Calculations on HgAu₂SiS₂Se₂ (space group C2, monoclinic) with DFT-PBEsol yield a B_0 of 18 GPa.
Calculations on Sr₃AsSb (space group Pmmn, orthorhombic) with DFT-PBEsol yield a B_0 of 35 GPa.
Calculations on ZrCu₂As₂ (space group P3̄m1, trigonal) with DFT-PBEsol yield a B_0 of 125 GPa.
With rigid-ion Morse (force field), we obtain for ZnMgCa₄O₆ (space group C2/m, monoclinic) a B_0 of 131 GPa.
Calculations on Al₄Cr₅Si (space group P4/mmm, tetragonal) with DFT-r2SCAN yield a B_0 of 140 GPa.
With SevenNet-l3i5 (machine-learned potential), we obtain for W₃Mo₃Nb₄Ta₂ (space group Cm, monoclinic) a B_0 of 232 GPa.
With DFT-PBEsol, we obtain for HfV3O8 (space group Immm) a B_0 of 236 GPa.
Calculations on VPbAsO₆ (space group P312, trigonal) with DFT-PBEsol yield a B_0 of 111 GPa.